{"compound": "molybdenum substituted on a Ti site at the CSL interface between C54-type TiSi₂(001) and Si-terminated 3C-SiC(111)", "system": "one solute atom per 0.59 nm², matched at 3:7 surface cells, rotated by 10.7°, SiC strained by 1.6% and 1%, with a the shortest axis and c the longest", "method": "GGA-PBEsol", "remark": "not checked against measurements; an idealized interface, with no sites tried inside the SiC", "minimum segregation energy over all sites, relative to a substitutional site in bulk TiSi₂ (negative if bound) [eV]": 0.04}